Calculated properties

Within MACE-MPA-0 (machine-learned potential), a neutral As vacancy (site 4 of 4) in Ga2AlBAs4 in Cm (48-atom cell, from the pure elements) is found to have a formation energy of 2.57 eV. Within rev-vdW-DF2, Se_Sn⁰ (site 2 of 2) in PtSe8Sn2Ti in P2/m (24-atom supercell, elemental reference states) (remark: doubtful: it includes the strain energy of another functional's geometry) is found to have a formation energy of 1.24 eV. Within PBEsol, a neutral H interstitial in Zr5Ti3N4 in Pmm2 (36-atom cell, from the pure elements) (remark: doubtful: a label or description may not fit the structure that was computed) is found to have a formation energy of -0.78 eV. Within r2SCAN, Be_Mo⁰ in Be12Mo in I4/mmm (supercell of 52 atoms, under molybdenum-rich conditions) is found to have a formation energy of 3.09 eV. Sr_In⁰ (site 1 of 3) in Ag3In4SnSr2 in P-4m2 (30-atom supercell, elemental reference states) was studied in PET-MAD-S 1.6 (machine-learned potential), where its formation energy equals 0.52 eV. A neutral Cu-on-Ti antisite in Ti2Cu3Al3 in Pmmm (32-atom cell, from the pure elements) was studied in PBEsol, where its formation energy equals 0.96 eV. V_Th⁰ in Cl2I4Rb2Th in C2/m (36-atom supercell, elemental reference states) was studied in r2SCAN+rVV10 (remark: doubtful: it includes the strain energy of another functional's geometry), where its formation energy equals 10.01 eV. Within HSE06, V_Sb⁰ (5-fold site) in La2Ni4PdSb3 in P-4m2 (30-atom supercell, elemental reference states) (remark: doubtful: it includes the strain energy of another functional's geometry) is found to have a formation energy of 3.31 eV. Within PET-OMat-S (machine-learned potential), Ga_Te⁰ in CuGa2Te4 in I-42m (35-atom supercell, elemental reference states) is found to have a formation energy of 1.02 eV. Within optPBE-vdW, V_Si⁰ (site 7 of 11) in GeSi11Sn2 in Cm (42-atom supercell, elemental reference states) (remark: doubtful: it includes the strain energy of another functional's geometry) is found to have a formation energy of 2.78 eV. V_Se⁰ in CsCuSe in Cmcm (36-atom supercell, elemental reference states) was studied in HSE06 (remark: doubtful: it includes the strain energy of another functional's geometry), where its formation energy equals 3.61 eV. In_Ba⁰ in BaIn3Zn in I4mm (25-atom supercell, elemental reference states) was studied in LDA (remark: doubtful: it includes the strain energy of another functional's geometry), where its formation energy equals 3.02 eV. Within PBEsol, Mo_W⁰ (next to 7 Mo and 1 W) in Mo13W3 in Amm2 (supercell of 32 atoms, under molybdenum-rich conditions) is found to have a formation energy of -0.01 eV. In_Al⁰ (site 1 of 2) in Al2In3Sb5 in Cm (30-atom supercell, elemental reference states) was studied in vdW-DF2 (remark: doubtful: it includes the strain energy of another functional's geometry), where its formation energy equals 0.84 eV. Within optPBE-vdW, a neutral Cu-on-In antisite in AgCu3In in P-1 (30-atom cell, from the pure elements) (remark: doubtful: it includes the strain energy of another functional's geometry) is found to have a formation energy of -0.31 eV. A neutral Zr vacancy (site 2 of 3) in Zr5P2S4 in R-3m (33-atom cell, from the pure elements) was studied in r2SCAN+D3(BJ), where its formation energy equals 2.40 eV. V_Se⁰ (site 1 of 5) in GaIn7Se5Te3 in P3m1 (48-atom supercell, elemental reference states) was studied in HSE06+D3(BJ) (remark: doubtful: it includes the strain energy of another functional's geometry), where its formation energy equals 3.10 eV. V_Ti⁰ (site 2 of 3) in C6Ti5Zr in C2/m (36-atom supercell, elemental reference states) was studied in PET-MAD-S 1.6 (machine-learned potential), where its formation energy equals 8.97 eV. Within LDA, a neutral Te interstitial in Pt5Se9Te in P3m1 (45-atom cell, from the pure elements) (remark: doubtful: it includes the strain energy of another functional's geometry) is found to have a formation energy of 0.57 eV. Ga_In⁰ (next to 3 As and 1 P) in As6Ga5In3P2 in C2 (32-atom supercell, elemental reference states) was studied in OFR2 (remark: doubtful: it includes the strain energy of another functional's geometry), where its formation energy equals -0.16 eV. A neutral Fe-on-Ti antisite (site 3 of 3) in ZrTi3Fe4 in P4/mmm (32-atom cell, from the pure elements) was studied in r2SCAN (remark: doubtful), where its formation energy equals 1.01 eV. A neutral Cu interstitial in MgCdZn5O7 in R3m (42-atom cell, from the pure elements) was studied in r2SCAN, where its formation energy equals 2.40 eV. Within HSE06, Te_Zn⁰ in BeCdTe3Zn in P3m1 (24-atom supercell, elemental reference states) is found to have a formation energy of 3.11 eV. A neutral O vacancy (2-fold site) in K2MoO3S in C2/m (28-atom cell, from the pure elements) was studied in r2SCAN+D3(BJ)-ATM, where its formation energy equals 5.07 eV.